First-principles data

crystal & system & method & remark & O 1s core-level binding energy relative to E$_{F}$ (calibrated against one experimental peak) [eV] \\
\hline
Mo(110) surface with a 1/2 ML (2×1) oxygen overlayer in threefold sites & surface O atom (bonded to 3 Mo, and to Hf of the adsorbate; 0.2 Å above the adsorbate-free surface's top heavy atom; one of 2 alike) beside reacted Hf(NEt2)4 (split into C12H30HfN3 (on O) and C4H10N (on Mo)), adsorption density 0.55 nm⁻² & PBEsol ΔSCF on r²SCAN+rVV10 geometries & its lab check passed, but had no case like this; other products may be lower & 530.68 \\